First-principles data

CuScSb2S5 (Cmc21) by r2SCAN+rVV10 => formation energy per atom -0.83 eV/atom
perovskite LaZrO<sub>2</sub>N by r2SCAN => formation energy per atom -3.04 eV/atom
C<sub>12</sub>H<sub>10</sub>ClIN<sub>2</sub> (No. 2) by r2SCAN+rVV10 => formation energy per atom 0.02 eV/atom
Na<sub>3</sub>Y<sub>2</sub>RhO<sub>6</sub> (No. 12) by r2SCAN => formation energy per atom -2.44 eV/atom
Rb3BrCl2 (Immm) by r2SCAN+rVV10 => formation energy per atom -2.17 eV/atom
Ba<sub>6</sub>PdPt<sub>2</sub>Ag (No. 146) by r2SCAN => formation energy per atom -0.54 eV/atom
KCdZnF<sub>6</sub> (No. 149) by r2SCAN => formation energy per atom -2.34 eV/atom
MgFe6Ge6 (Immm) by r2SCAN => formation energy per atom -0.06 eV/atom